{"compound": "SrTbCuTe3", "space_group": "Cmcm, No. 63", "method": "hybrid DFT (HSE06)", "remark": "4f levels left out", "theoretical band gap [eV]": 1.2}